First-principles data

Calculations on an ordinary C-C bond with 2 additional hydrogen atoms close to the interface between SiO$_2$ and the polar surfaces of 4H-SiC, model 4 (in the 4H-SiC, 1.1 Å away from interface 1 with SiO$_2$, Si face (0001)) with HSE06 hybrid DFT (remark: one site in one model) yield a largest atomic Hirshfeld spin population, on C, charge state +1 of 0.48 μ_B.